VAl3 (space group No. 139), cleavage on the (101) plane, D0_22 structure; r2SCAN (remark: this method missed its lab check; r2SCAN probably overstates the clean faces' magnetism; leaves out plastic flow and lattice trapping); mode I critical stress intensity factor from the Griffith criterion, minimized over crack-front directions: 0.98 MPa m^0.5; Griffith fracture toughness K_Ic (max. over crack front orientations): 1.00 MPa m^0.5
IrSi (space group No. 62), cleavage on the (001) plane, isostructural with MnP, with b the shortest axis and c the longest; r2SCAN (remark: this method missed its lab check; r2SCAN probably overstates the clean faces' magnetism; leaves out plastic flow and lattice trapping); mode I critical stress intensity factor from the Griffith criterion, minimized over crack-front directions: 1.07 MPa m^0.5; Griffith fracture toughness K_Ic (max. over crack front orientations): 1.21 MPa m^0.5
Hf (space group P63/mmc), cleavage on the (10-10) plane; r2SCAN (remark: this method missed its lab check; r2SCAN probably overstates the clean faces' magnetism; leaves out plastic flow and lattice trapping); Griffith fracture toughness K_Ic: 0.84 MPa m^0.5
LiNbO3 (space group No. 161), cleavage on the (10-10) plane, in the LiNbO3 structure; r2SCAN (remark: this method missed its lab check; a lower magnetic state may have been missed; a lower structure may be missing; may depend on the slab's thickness; leaves out plastic flow and lattice trapping); mode I critical stress intensity factor from the Griffith criterion, minimized over crack-front directions: 0.65 MPa m^0.5; Griffith fracture toughness K_Ic (max. over crack front orientations): 0.67 MPa m^0.5